Simulation summary

LaSc3Te6 (lanthanum scandium telluride) [P2_1/m] by HSE06 → theoretical electronic band gap 0.49 eV
Ca2RhIr3Si4 (calcium rhodium iridium silicide) [P-4m2] by r2SCAN → optical dielectric constant (real part, 633 nm) -6.4, ε2 at 633 nm 16